Calculated properties

At the HSE06 ΔSCF on r2SCAN geometries level, a Zn atom (neighbours O at 1.93, 1.94 and 1.95 Å; H at 1.68 Å; nearest metal Ga at 2.82 Å; 1.68 Å from the defect) at an O vacancy with one H 2.1 Å away (charge -1; as H on metal; the missing O was bonded to 1 Ga and 2 Zn; the metals nearest to the vacant site are Ga at 1.4 Å, Zn at 1.7 Å, Zn at 1.7 Å, Zn at 2.9 Å and Ga at 3.2 Å) in a-GaZnO (Ga:Zn = 1:5) (remark: not checked against measurements; a learned potential made the glass; metals trap two of the electrons, and in HSE06 such forms are almost never as stable as charge +1; without the cell's charged background, about 0.2 eV higher per unit of positive charge) shows a core-level Zn 2p binding-energy shift (relative to its element's mean in the defect-free film) of -0.29 eV.

At the r2SCAN+rVV10 level, atomic H adsorbed on bare diamond(100), with symmetric dimers (2×1) (surface concentration 0.99E14 cm-2) shows a vacuum level shift on adsorption of -0.19 eV.